Calculations on a Ga atom (neighbours O at 1.83, 1.87, 1.90 and 1.91 Å; nearest metal Ga at 2.91 Å; 1.85 Å from the defect) at an O vacancy (charge +1; the missing O was bonded to 3 Ga; nearest metals Ga at 1.7 Å, Ga at 1.9 Å, Ga at 2.1 Å, Ga at 2.8 Å and Zn at 3.1 Å) in amorphous Ga-Zn oxide (Ga:Zn = 5:1) with DFT-r2SCAN (remark: not checked against measurements; a learned potential made the glass; this method's Ga and In couplings were 30 to 70% too small in two measured radicals; the isotropic part lacks core polarization; this form is never the stable one in HSE06) yield an A_iso(⁶⁹Ga) of 221 MHz, a principal hyperfine parameter Aii(⁶⁹Ga), smallest by absolute value of 200 MHz, an intermediate-magnitude principal value of the ⁶⁹Ga hyperfine tensor of 203 MHz and a gallium-69 principal hyperfine parameter A of largest magnitude of 260 MHz.